First-principles data

[HSE06+SOC] orthorhombic Ba3SnO4 (Pmn21), hole carriers: Seebeck coefficient (1e+18 cm⁻³ doping, 300 K) = 528 μV/K, Seebeck coefficient (1e+19 cm⁻³ doping, 300 K) = 332 μV/K, Seebeck coefficient (1e+20 cm⁻³ doping, 300 K) = 151 μV/K, Seebeck coefficient (1e+21 cm⁻³ doping, 300 K) = 44 μV/K
[r2SCAN+SOC] orthorhombic NaPd3Si2 (Imm2), hole carriers (remark: The undoped crystal's own electrons and holes change the coefficient by 10 μV/K or more up to 10²¹ per cm³ at 300 K, up to 10²¹ at 600 K and up to 10²¹ at 900 K, and the second set's often at heavier doping and lower temperature too. Those values, of which some even have their sign reversed, hang on the overlap, and on giving electrons and holes the same relaxation time. HSE06 gives these bands no gap): Seebeck coefficient (1e+18 cm⁻³ doping, 300 K) = -9 μV/K, Seebeck coefficient (1e+19 cm⁻³ doping, 300 K) = -9 μV/K, Seebeck coefficient (1e+20 cm⁻³ doping, 300 K) = -9 μV/K, Seebeck coefficient (1e+21 cm⁻³ doping, 300 K) = -8 μV/K
[HSE06] monoclinic Tm(OH)2Cl (P21/m), electrons as charge carriers: Seebeck coefficient (1e+18 cm⁻³ doping, 300 K) = -490 μV/K, Seebeck coefficient (1e+19 cm⁻³ doping, 300 K) = -295 μV/K, Seebeck coefficient (1e+20 cm⁻³ doping, 300 K) = -122 μV/K, Seebeck coefficient (1e+21 cm⁻³ doping, 300 K) = -39 μV/K
[HSE06+SOC] orthorhombic Bi2Se3 (Pnma), hole carriers: Seebeck coefficient (1e+18 cm⁻³ doping, 300 K) = 587 μV/K, Seebeck coefficient (1e+19 cm⁻³ doping, 300 K) = 389 μV/K, Seebeck coefficient (1e+20 cm⁻³ doping, 300 K) = 197 μV/K, Seebeck coefficient (1e+21 cm⁻³ doping, 300 K) = 72 μV/K
[HSE06+SOC] rhombohedral Rb3(B12H12)Cl (R-3m), electrons as charge carriers: Seebeck coefficient (1e+18 cm⁻³ doping, 300 K) = -388 μV/K, Seebeck coefficient (1e+19 cm⁻³ doping, 300 K) = -199 μV/K, Seebeck coefficient (1e+20 cm⁻³ doping, 300 K) = -62 μV/K
[r2SCAN+SOC] tetragonal AgIn5Se4S4 (P-42m), electrons as charge carriers (remark: The undoped crystal's own electrons and holes change the coefficient by 10 μV/K or more up to 10¹⁸ per cm³ at 900 K, and the second set's often at heavier doping and lower temperature too. Those values hang on the gap, and on giving electrons and holes the same relaxation time. r2SCAN usually makes a gap too narrow. HSE06 gives these bands a gap of 1.21 eV): Seebeck coefficient (1e+18 cm⁻³ doping, 300 K) = -266 μV/K, Seebeck coefficient (1e+19 cm⁻³ doping, 300 K) = -103 μV/K, Seebeck coefficient (1e+20 cm⁻³ doping, 300 K) = -29 μV/K
[HSE06+SOC] orthorhombic Li4Ca(BO3)2 (Pnnm), hole carriers (remark: The holes are so heavy that they may hop rather than move in bands, which the calculation assumes): Seebeck coefficient (1e+18 cm⁻³ doping, 300 K) = 845 μV/K, Seebeck coefficient (1e+19 cm⁻³ doping, 300 K) = 646 μV/K, Seebeck coefficient (1e+20 cm⁻³ doping, 300 K) = 448 μV/K, Seebeck coefficient (1e+21 cm⁻³ doping, 300 K) = 250 μV/K
[HSE06+SOC] monoclinic GeAs, electrons as charge carriers: Seebeck coefficient (1e+18 cm⁻³ doping, 300 K) = -328 μV/K, Seebeck coefficient (1e+19 cm⁻³ doping, 300 K) = -212 μV/K, Seebeck coefficient (1e+20 cm⁻³ doping, 300 K) = -140 μV/K, Seebeck coefficient (1e+21 cm⁻³ doping, 300 K) = -49 μV/K